formula  case  theory  remark  stretched Ir-C bond length in the TS geometry (bond breaking) [Å]  abs(ν$_{imag}$) at the TS, rigid slab [cm-1]  transition-state net Bader charge of the adsorbate [e]  ZPE(TS) − ZPE(reactant state) [eV]
reaction Ir(C2H4)2(Cp)* → Ir(C2H4)2* + (Cp)* on Ir(211) precovered with 7.7 CO per nm²  1.82 nm² of surface per periodic cell  rev-vdW-DF2  the barrier may be too high, as the path starts above the reactants' lowest state; DFT didn't follow the whole path  2.20  69  0.09  -0.06